DFT results

4H-SiC, pair made of a Cl-on-C substitution and a vanadium-on-Si substitution, 4H polytype, charge 0, spin 1, on the quasi-cubic site of C and the quasi-cubic site of Si, about Cs symmetry, nucleus: Si with 4 C at 1.84 to 1.90 Å, 3.16 Å from the atom with the most spin, mean of 4 alike | PBEsol on HSE06 geometries (remark: the isotropic part lacks core polarization) | ²⁹Si Fermi contact term -6.45 MHz | anisotropic ²⁹Si hyperfine constant b (A∥ = a + 2b) -0.53 MHz
zinc-blende SiGe, pair made of a Ga-on-Si substitution and a missing Si atom (Ga(Si)–v(Si)), an ordered alloy, charge 0, spin 1/2, about C1 symmetry, nucleus: Si with 4 Ge at 2.39 to 2.43 Å, 5.95 Å from the atom with the most spin | r2SCAN on HSE06 geometries (remark: the isotropic part lacks core polarization) | ²⁹Si Fermi contact term -28.8 MHz | anisotropic ²⁹Si hyperfine constant b (A∥ = a + 2b) -5.14 MHz
alpha-quartz SiO2 (space group P3221), Ir on Si's site, charge -1, spin 1, about C2 symmetry, nucleus: Si with 4 O at 1.60 to 1.62 Å, 3.03 Å from the atom with the most spin, mean of 2 alike | DD-PBE0 on HSE06 geometries (remark: the isotropic part lacks core polarization) | ²⁹Si Fermi contact term 3.56 MHz | anisotropic ²⁹Si hyperfine constant b (A∥ = a + 2b) -0.52 MHz
Si-I, pair made of a substitutional In impurity and a substitutional Pt impurity (In(Si)–Pt(Si)), charge 0, spin 1/2, about Cs symmetry, nucleus: Si with 1 Pt at 2.34 Å and 3 Si at 2.34 to 2.35 Å, with the most spin | r2SCAN on HSE06 geometries (remark: the isotropic part lacks core polarization) | ²⁹Si Fermi contact term -68.9 MHz | anisotropic ²⁹Si hyperfine constant b (A∥ = a + 2b) -24.3 MHz
beta-Si3N4, pair made of a C-on-Si substitution and a Ge-on-Si substitution (C(Si)–Ge(Si)), charge -1, spin 1/2, about C1 symmetry, nucleus: Si with 4 N at 1.73 to 1.75 Å, 2.71 Å from the atom with the most spin | DD-PBE0 on HSE06 geometries (remark: the isotropic part lacks core polarization) | ²⁹Si Fermi contact term -21.6 MHz | anisotropic ²⁹Si hyperfine constant b (A∥ = a + 2b) -2.23 MHz